SrFe2C2 (space group I4/mmm) by r2SCAN meta-GGA (remark: without LO-TO splitting) => highest zone-center phonon frequency 604 cm-1
CaCd2ZnS4 (space group R3m), at the lattice parameters of CaCd2ZnSe4 by r2SCAN meta-GGA (remark: without LO-TO splitting) => highest zone-center phonon frequency 293 cm-1
TaWSi2C4 (space group P3m1) by r2SCAN meta-GGA (remark: without LO-TO splitting) => highest zone-center phonon frequency 827 cm-1
Sn3S5Se (space group P31m), +1.5% (0001) biaxial strain, out-of-plane dimension fixed by HSE06+D3(BJ) (remark: without LO-TO splitting) => highest zone-center phonon frequency 335 cm-1